DFT results

When the recoil ejection of ZrF2 from the surface of fluorinated monoclinic ZrO2(001), with 7.5 bridging F per nm² (kick along the outward normal to the group ZrF2 as a whole with ligands that it shared with its neighbours, which has 4 Zr-O and 2 F-Zr bonds to the surface and whose Zr lies 1.14 Å below the highest atom, 1.07 nm² cell at 0 K, one trajectory after a recoil of 13.88 eV, the departing fragment being the kicked atoms with any ligands that hung on them, less any that have broken away) is calculated with r2SCAN molecular dynamics, the m_sph of the departing fragment at t = 13.13 fs is 0.00 Bohr magnetons, the m_sph of the departing fragment at t = 24.28 fs is 0.00 Bohr magnetons, the m_sph of the departing fragment at t = 39.28 fs is 0.00 Bohr magnetons, the m_sph of the departing fragment at t = 56.26 fs is 0.00 Bohr magnetons, the m_sph of the departing fragment at t = 76.46 fs is 0.00 Bohr magnetons and the m_sph of the departing fragment at t = 102.79 fs is 0.00 Bohr magnetons.
We ran transition-state theory with Eckart tunneling on r2SCAN-D4//ωB97X-D3(BJ) on the gas-phase protolysis TaH(CH3)2Cl2 + H2 → TaH2(CH3)Cl2 + CH4 (remark: the same calculation in ωB97M-V missed its lab check on rates) and found that its log₁₀ of the rate coefficient in cm³ molecule⁻¹ s⁻¹ at 100 °C in the high-pressure limit is -24.7, its log₁₀ of the rate coefficient in cm³ molecule⁻¹ s⁻¹ at 200 °C in the high-pressure limit is -22.1, its log₁₀ of the rate coefficient in cm³ molecule⁻¹ s⁻¹ at 300 °C in the high-pressure limit is -20.4 and its log₁₀ of the rate coefficient in cm³ molecule⁻¹ s⁻¹ at 400 °C in the high-pressure limit is -19.2.
When a C atom (in C8H24N4Ta; bonded to 3 H and N; one of 8 alike) of the adsorbed product of the step O-H* + Ta(NMe2)5 → O-Ta(NMe2)4* + HNMe2 on hydroxyl-covered wurtzite-type ZnO(0001) bearing 5.6 bridge-bonded OH groups per square nanometer (adsorption density 0.92 nm⁻²) is calculated with HSE06 ΔSCF on r2SCAN+rVV10 geometries (remark: not checked against measurements; the slab has an unscreened polarization field; the product may have lower forms), the carbon 1s core-level binding-energy shift relative to C bonded to 3 H and N in gaseous Ta[N(CH3)2]5 is -2.42 eV.
When an O atom (bonded to 1 In and 2 Ga; 2.68 Å from the defect) at an O vacancy holding one H (charge -1; as H on metal; the missing O was bonded to 1 In and 3 Ga; nearest metals In at 1.5 Å, Ga at 1.7 Å, Ga at 2.1 Å, Ga at 2.7 Å and Ga at 3.0 Å) in amorphous indium gallium oxide with an atomic In:Ga ratio of 1:1 is calculated with LAK on r2SCAN geometries (remark: such values missed their lab check; a learned potential made the glass; metals trap two of the electrons, and in HSE06 such forms are almost never as stable as charge +1; includes a lasting rearrangement of the glass), the C_Q(¹⁷O) is 4.62 MHz.